Computed values

Within r2SCAN+rVV10//rev-vdW-DF2, the step in which adsorbed CH$_{2}$CH and adsorbed O react to give adsorbed C$_{2}$H$_{2}$ and adsorbed OH on Mo(110) (remark: the same calculation in rev-vdW-DF2 missed its lab check; a lower path, on which other bonds change too, may exist) is found to have an E$_{a}$ relative to separately adsorbed reactants of 1.39 eV.
the reaction Ru(C2H5)* + O* → Ru(C2H4)* + OH* on Ru(0001) was studied in RPBE//rev-vdW-DF2, where its E$_{a}$ relative to separately adsorbed reactants equals 1.14 eV.
cyclo[CCH$_{2}$CH$_{2}$CHCCH$_{2}$CH$_{2}$CH](ads) + O(ads) → cyclo[CCH$_{2}$CH$_{2}$CHCCHCH$_{2}$CH](ads) + OH(ads) on Ir(111) was studied in RPBE//rev-vdW-DF2, where its E$_{a}$ relative to separately adsorbed reactants equals 1.26 eV.
Within optB88-vdW//rev-vdW-DF2, the reaction Ti(CH3CH(CH3)O)4* + H* → Ti(CH3CH(CH3)O)3* + CH3CH(CH3)OH* on N/Ti-terminated TiN(100) (remark: the same calculation in rev-vdW-DF2 missed its lab check; the saddle is only one stage's, and another may be higher; DFT didn't follow the whole path) is found to have an E$_{a}$ relative to separately adsorbed reactants of 1.78 eV.
the reaction acac* + H2O* → Hacac* + OH* on Co(0001) (Hacac: acetylacetone (enol), acac: acetylacetonate) was studied in optB88-vdW//rev-vdW-DF2 (remark: the same calculation in rev-vdW-DF2 missed its lab check), where its E$_{a}$ relative to separately adsorbed reactants equals 0.28 eV.
Within rev-vdW-DF2, the step in which adsorbed CH$_{3}$NC(CH$_{3}$)NC and adsorbed O react to give adsorbed CH$_{2}$NC(CH$_{3}$)NC and adsorbed OH on Ni(111) (remark: this method missed its lab check) is found to have an E$_{a}$ relative to separately adsorbed reactants of 1.21 eV.
the reaction Ti(CH3CH(CH2)CH3)CpCl2* + H* → TiCpCl2* + CH3CH(CH3)CH3* on Al-terminated γ-TiAl(110) was studied in RPBE//rev-vdW-DF2 (remark: the barrier may be far too high, as the path may not begin at the reactant's lowest pose), where its E$_{a}$ relative to separately adsorbed reactants equals 1.17 eV.
the reaction WCl5* + Zn* → WCl4* + ZnCl* on W(110) was studied in optB88-vdW//rev-vdW-DF2 (remark: the same calculation in rev-vdW-DF2 missed its lab check; only an estimate, as no saddle converged), where its E$_{a}$ relative to separately adsorbed reactants equals 0.01 eV.